When a Te dopant on a P site in orthorhombic InAlPAs [Pmm2, No. 25] (site fraction 1/8) is calculated with PET-OMAD-S (machine-learned potential), the ΔE<sub>sub</sub> is 0.2 eV.
In the lab, Rh2O3 (R-3c) shows an optical gap of 1.22 eV (corundum, 298 K, indirect, reflectance). When Rh2O3 [R-3c] is calculated with revPBE, the theoretical band gap is 0.6 eV.
When a neutral Nb-on-Ta antisite in TaNbC2 [P-6m2] (32-atom cell, from the pure elements) is calculated with PET-MAD-S 1.6 (machine-learned potential), the E<sub>form</sub> is 0.1 eV.
We ran PET-OMat-S (machine-learned potential) on trigonal Co<sub>3</sub>V<sub>2</sub>Si<sub>4</sub> [P-3m1, No. 164] and found that its E<sub>form</sub> is -0.3 eV atom⁻¹.
When a (100)-oriented surface of tetragonal In<sub>5</sub>P<sub>4</sub>As [I-4m2, No. 119] (4.2 Å thick) is calculated with r²SCAN, the ionization potential (IP) is 5.5 eV.
We ran GGA-PBEsol on a neutral Ir vacancy in TiIrSi2 [Pmc21] (32-atom cell, from the pure elements) and found that its E<sub>form</sub> is 1.6 eV.
Experiment gives bulk Sn (α (gray tin), Fd-3m) a band gap of 0.0 eV (zero-gap). We ran r2SCAN+rVV10 on a (111)-oriented surface of diamond cubic elemental tin (3.8 Å layer with hydrogen surface passivation) and found that its theoretical minimum vertical band gap is 0.860 eV.
When a Mn dopant on a Co site in orthorhombic CoPtSi<sub>2</sub> [Pmc2<sub>1</sub>, No. 26] (site fraction 1/8) is calculated with r²SCAN (remark: doubtful: it includes the strain energy of another functional's geometry), the ΔE<sub>sub</sub> is 0.7 eV.
We ran GGA-PBE on a neutral missing Nb atom in fcc niobium dihydride (24-site supercell) and found that its average nearest-neighbor outward relaxation at the defect site is -0.040 angstrom and its maximum host-atom displacement is 0.040 angstrom.
When the (001) surface of B20 MnSi [P213] (8.9 Å film) is calculated with GGA-PBEsol, the work function Φ is 4.3 eV.
When an As dopant on a Se site in hexagonal MoSSe [P-6m2, No. 187] (site fraction 1/8) is calculated with r²SCAN (remark: doubtful: it includes the strain energy of another functional's geometry), the ΔE<sub>sub</sub> is 1.7 eV.
We ran GGA-PBEsol on the (111) surface of Cs2SeBr6 [Fm-3m] (12.3 Å film) and found that its theoretical minimum vertical band gap is 1.938 eV.